DFT results

Formula, Symmetry, Theory, Magnetization M [Bohr magnetons per atom]
RbSrBi, Pnma, r2SCAN+rVV10, 0.0